Simulation summary

Within r²SCANh, kesterite Ag2GeS4Zn is found to have a calculated energy gap of 2.16 eV. Experiment gives Ag2GeS4Zn (tetragonal, I-42m) a band gap of 2.5 eV. Within HSE06, rhombohedral zinc indium oxide Zn2In2O5 (space group No. 160) is found to have a formation energy from the elements of -1.51 eV/atom. A (201) slab of orthorhombic BaRhSn4 intermetallic (space group No. 51) was studied in r2SCAN, where its E_vac − E_F equals 3.83 eV. sodium sulphate-II was studied in r2SCAN, where its clamped-ion permittivity ε_∞ computed with the r2SCAN functional equals 2.24. Within r²SCAN+D4, orthorhombic lithium bismuth sulfide Li5BiS4 (space group No. 71) is found to have a density of 3.27 g/cm^3 and an energy relative to competing phases of 59 meV atom⁻¹. Within Boltzmann equation in r²SCAN, cubic strontium calcium oxide Sr3CaO4 (space group No. 221) is found to have a mean relative phonon linewidth at room temperature (BTE, r2SCAN) of 20.10 %. Within BSE on r²SCAN, Ag2In2GeS6 (space group Cc) is found to have a X-ray linear dichroism (XLD) at the sulfur K edge of 0.39 Mb and a redshift of the first sulfur K-edge peak from the conduction band onset by the Bethe-Salpeter equation of -0.1 eV. trigonal Hg2SSe (space group No. 156) was studied in r²SCAN+rVV10, where its density equals 7.79 g/cm^3, its energy relative to competing phases equals 43 meV atom⁻¹, its cohesive energy (E_coh) equals 2.02 eV/atom and its D(E_F) equals 0.01 per eV per atom. tetragonal FeAl5 intermetallic (space group No. 140) was studied in r2SCAN, where its hyperbolic window width ΔE equals 0.00 eV, its chroma in the L*a*b* color space equals 3, its L* equals 79, its a* (CIE 1976 L*a*b*) equals -1, its CIELAB yellow-blue coordinate b* equals -3 and its plasma energy (minimum over polarisation directions) equals 2.43 eV. A (111) slab of cubic Li2HgBi intermetallic (space group No. 216) was studied in r²SCAN+rVV10 (remark: perhaps lowered by a distortion), where its surface energy per unit area equals 0.13 J m-2. Within optB86b-vdW, zabuyelite (lithium carbonate) (space group No. 15) is found to have a density of 2.10 g/cm^3 and an energy relative to competing phases of -226 meV atom⁻¹. Experiment gives Li2CO3 (C2/c) a density of 2.1 g/cm³ (zabuyelite, single crystal, calculated from unit cell, X-ray density). Ag2HgSiSe2S2 (space group P1) was studied in r²SCAN+rVV10, where its magnetic moment per atom equals 0.00 μB per atom. Within HSE06+D3, rhombohedral As2SeTe2 (space group No. 166) (temperature: 300) is found to have a κ_L along c at room temperature (HSE06, phonon BTE) of 0.80 W m-1 K-1. A (211) slab of chalcopyrite silver aluminium selenide was studied in r2SCAN, where its surface energy per unit area equals 0.52 J m-2. ZnCoFe4O8 (space group R3m) was studied in r²SCAN+U, where its bulk modulus K equals 188 GPa. Within r2SCAN, orthorhombic cobalt gallium germanide Co3Ga2Ge (space group No. 65) is found to have a magnetic moment per atom of 0.32 μB per atom.